Simulation summary

| crystal | space group | theory | calculated band gap [eV] |
|---|---|---|---|
| LiRu2Nb | Fm-3m | optPBE-vdW | 0.00 |